{"formula": "a single Bi adatom on bare InAs(110)", "xc": "transition-state theory on PBEsol with r2SCAN+rVV10's prefactor", "remark": "the same calculation in r2SCAN+rVV10 missed its lab check on barriers", "rate constant k_hop(25 °C) per path, second easiest direction [s⁻¹]": 7.9e-05, "rate constant k_hop(100 °C) per path, second easiest direction [s⁻¹]": 0.16, "rate constant k_hop(250 °C) per path, second easiest direction [s⁻¹]": 930, "rate constant k_hop(400 °C) per path, second easiest direction [s⁻¹]": 110000}